DFT results

formula & case & method & remark & indium-115 quadrupolar coupling C_Q [MHz] \\
\hline
amorphous InGaZnO4 (cooled at 3 K/ps) & In atom (bonded to 5 O; 2.97 Å from the defect) at interstitial H (charge +1; as a hydroxyl; nearest metals Zn at 2.4 Å, Zn at 2.5 Å, In at 2.6 Å, Ga at 2.9 Å and In at 3.0 Å) & LAK on r2SCAN geometries & such values missed their lab check, which had only other elements; a learned potential made the glass; includes a lasting rearrangement of the glass & 198 \\